Simulation summary

* rearranged form of α-cristobalite SiO2(101) with NH2, recoil ejection of O from the surface, primary knock-on atom O, 2.29 Å deeper than the outermost atom, 2 O–Si bonds to the slab, directed along the normal toward vacuum, 1.63 nm² cell, 0 K: r²SCAN molecular dynamics (remark: not checked against measurements) outward E_kin of O after escape (estimate for 12.33 eV recoil) 1.04 eV, outward E_kin of O after escape (estimate for 13.57 eV recoil) 2.66 eV
* the reaction C6H6* → cyclo[CCHCHCHCHCH]* + H* on Co(0001): harmonic transition-state theory on RPBE//rev-vdW-DF2 (remark: the reactant is unbound in this method, so this means little) lg(k_fwd/s⁻¹) at 200 °C 2.9, lg(k_fwd/s⁻¹) at 300 °C 4.7, lg(k_fwd/s⁻¹) at 400 °C 6.0
* GeO2 on Ge(001) (model 2), Ge atom (bonded to 1 O at 1.77 Å and 3 Ge at 2.42 to 2.46 Å; 1.6 Å into the Ge from the interface) in a stack: PBEsol ΔSCF on HSE06 geometries (remark: atoms' shifts narrowly missed their lab check; one small model of the interface) Ge 2p BE shift (reference: mean Ge⁰ peak position inside the Ge layer) 0.52 eV, initial-state Ge 2p core-level shift with respect to the average line position in the Ge interior 0.16 eV, final-state part of the Ge 2p CLS (vs. Ge interior mean) 0.36 eV
* the reaction CH3CHC(O)CHCHCHCH* → CH2CHC(O)CHCHCHCH* + H* on Ni(111): optB88-vdW//rev-vdW-DF2 (remark: not checked against measurements; close to its periodic image, so may depend on the cell's size) reaction energy E_rxn, non-interacting separate adsorbates -0.17 eV
* pair of neutral K and Rh atoms in vacuum, b = 0 trajectory on the lowest electronic state found, as a function of relative translational energy: scalar-relativistic r²SCAN (remark: not checked against measurements) distance of closest approach at 1000 eV 0.575 angstrom, distance of closest approach at 3000 eV 0.3928 angstrom
* scandium-doped wurtzite GaN (25% of cation sites), (0001)-oriented film at -2% epitaxial strain, biaxial, one Ga₃₆Sc₁₂N₄₈ special quasirandom structure, uniform switching through the hexagonal layered (h-BN-type) phase: r²SCAN spontaneous polarization Ps (half the switched charge along c) 130.3 μC cm⁻²
* Br in place of one Si atom 4.5 Å below the Si-terminated CoSi2(111) surface: BEEF-vdW on rescaled rev-vdW-DF2 geometries (remark: the same calculation in rev-vdW-DF2 missed its lab check on pure metals; the thin clean slab is slightly more stable with its upper planes slid) Br_Si defect formation energy with chemical potentials fixed by gas-phase HBr minus ½ H₂ for Br and the elemental solid for Si 3.40 eV, segregation energy E_seg with respect to the same type of site at a depth of 6.1 Å (negative if this site is favoured) -0.02 eV
* pair of neutral H and Au atoms in vacuum, ΔE = E_pair − ΣE_atom, lowest electronic state identified: scalar-relativistic CCSD(T) (remark: not checked against measurements) E_int at R = 0.3 Å 524.0 eV, E_int at R = 0.35 Å 360.6 eV, E_int at R = 0.4 Å 254.5 eV, E_int at R = 0.45 Å 182.3 eV, E_int at R = 0.5 Å 132.0 eV, E_int at R = 0.6 Å 70.87 eV